Calculated properties

monoclinic hafnium(IV) oxide, interstitial B (B_i), charge +1, atom: B with 2 O at 1.41 to 1.43 Å and 3 Hf at 2.45 to 2.67 Å, part of the defect; HSE06 ΔSCF on r2SCAN geometries (remark: such values missed their lab check, which had only other elements); core-level B 1s binding-energy shift (relative to B on Hf's site at charge -1) -1.40 eV
wurtzite-type AlN with magnesium substituted on 25% and tantalum on 12.5% of the cation sites, (0001) epitaxial film, +1% biaxial strain, alloy modeled by one Al30Mg12Ta6N48 SQS, polarization reversal of 48 formula units along the lowest path found without constraints; HSE06 on r2SCAN+rVV10 geometries; theoretical band gap (at the transition state) 2.85 eV
the gas-phase reaction Hf(NMe2)3(NEtMe) → Hf(NMe2)2(NEtMe) + NMe2; a collision-limit estimate on ωB97M-V//PBE0-D3(BJ) (remark: not checked against measurements); log10 of an upper bound on the high-pressure rate constant in s⁻¹ (200 °C) -23.7; log10 of an upper bound on the high-pressure rate constant in s⁻¹ (300 °C) -16.1; log10 of an upper bound on the high-pressure rate constant in s⁻¹ (400 °C) -10.7
EtSH adsorbed on Si(100)-(2×1), with one F on each dimer atom, coverage 0.85 per nm², intact; r2SCAN+rVV10; deformation energy of the surface 0.10 eV; deformation energy of the adsorbate 0.01 eV; interaction energy of the deformed adsorbate and surface -0.57 eV; nonlocal dispersion term of the adsorption energy -0.23 eV